Simulation summary

Bi₂Sb₄Se₃Te₆ (Cm) | HSE06+D3(BJ) | calculated minimum direct band gap: 0.439 eV | hole eff. mass (directional harmonic avg.): 0.141 m₀